Calculated properties

Calculations on bromine substituting for selenium (next to 3 In) in In4SnSe8 in R3m, No. 160 (1 in every 16 substituted) with MACE-MPA-0 (machine-learned potential) yield a substitution energy of -1.0 eV.

With r2SCAN+rVV10, we obtain for phosphorus substituting for germanium (site 1 of 2) in Ge3Si5 in I-42m, No. 121 (1 in every 12 substituted) a substitution energy of 0.3 eV.

With HSE06, we obtain for I substituting for Te (site 4 of 6) in Ge3Bi2Te6 in Cm (1 in 18) (remark: doubtful: it includes the strain energy of another functional's geometry) a substitution energy of 0.5 eV.

Calculations on mercury substituting for gallium in GaAl3As2Sb2 in P3m1, No. 156 (1 in every 4 substituted) with GGA-PBEsol yield a substitution energy of 0.8 eV.

With r²SCAN, we obtain for gold substituting for zinc in LaZnNiGe2 in I-4m2, No. 119 (1 in every 5 substituted) a substitution energy of 0.1 eV.

Calculations on V substituting for Hf in Hf2ZrTiSe8 in C2/m (1 in 8) with r2SCAN+D3(BJ) yield a substitution energy of 2.5 eV.

Calculations on Zn substituting for Ga in Be2CuGaTe4 in I-42m (1 in 4) with GGA-PBEsol yield a substitution energy of 0.2 eV.

With LDA, we obtain for chlorine substituting for selenium (site 2 of 3) in InGa3TeSe3 in P3m1, No. 156 (1 in every 12 substituted) (remark: doubtful: it includes the strain energy of another functional's geometry) a substitution energy of 0.3 eV.

Calculations on zinc substituting for iron in HfFe6Ge4Si2 in P6/mmm, No. 191 (1 in every 18 substituted) with GGA-PBEsol (remark: doubtful) yield a substitution energy of 1.1 eV.

With HSE06, we obtain for cadmium substituting for gallium in AgGaSe2 in P-4m2, No. 115 (1 in every 8 substituted) (remark: doubtful: it includes the strain energy of another functional's geometry) a substitution energy of 1.0 eV.

Calculations on sulfur substituting for selenium in a sheet of HgTeSe2 (1 in every 24 substituted) with r²SCAN yield a substitution energy of 0.1 eV.

Calculations on bismuth substituting for germanium (site 4 of 5) in SnGe5 in P6_3mc, No. 186 (1 in every 40 substituted) with GGA-PBEsol (remark: doubtful) yield a substitution energy of 0.8 eV.